Computed values

## TaSi2, film, in (0001) orientation,, roughly 9 angstroms thick
LDA results
density of states within about 0.2 eV of the Fermi energy: 0.800 states/eV per atom